First-principles data

According to PBEsol at r2SCAN's lattice, Hf on Al's site next to O on N's site in wurtzite AlN in P63mc (charge 0, Cs symmetry, atom: the defect's O, with 3 Al and 1 Hf as neighbours) has a single-atom (Einstein) wavenumber (stiffest axis, with all other atoms held) of 678 cm-1.